Calculated properties

[r2SCAN on HSE06 geometries] BN (F-43m), S on N's site next to a vacancy of N, charge +1, spin 1/2, about Cs symmetry, nucleus: B with 3 N at 1.50 to 1.55 Å, with the most spin, mean of 2 alike (remark: a lower, rearranged state exists; in a test radical the isotropic part was over 25% off the all-electron value): a_iso(¹¹B) = 126 MHz, A_dip(¹¹B) (A∥ = A_iso + 2A_dip) = 17.9 MHz